DFT results

AlN(0001) surface with three F atoms per four surface Al atoms, Ga atom (bonded to 3 C, and to F of the surface) of intact adsorbed GaMe3, coverage 1.00 per nm² | r²SCAN+rVV10 (remark: the slab has an unscreened polarization field; at best metastable, as a reacted form is lower; a bond of the surface opens) | minimum Ga–C bond length: 1.92 angstrom | largest bond length d(Ga–C): 2.10 angstrom | length of the Ga-F bond to the substrate: 1.97 angstrom | height z (z = 0 at the top heavy atom of the adsorbate-free surface): 1.0 angstrom